DFT results

| Formula | Case | Functional | Remark | Bond length O-Si [Å] | Shortest hydrogen-bond length from H to its acceptor (accepted from O) [Å] |
|---|---|---|---|---|---|
| SiO₂(101) (α-cristobalite, single SiOH: 4.9 nm⁻²) | surface O atom (bonded to Si; accepting 2 H bonds from O; 0.4 Å below the adsorbate-free surface's top heavy atom) beside reacted 1,3-dimethylimidazol-2-ylidene (turned into C5H9N2 (with H from the slab, with no bond to the surface)), at a coverage of 0.61/nm² | r2SCAN+rVV10 | other products may be lower | 1.58 | 1.97 |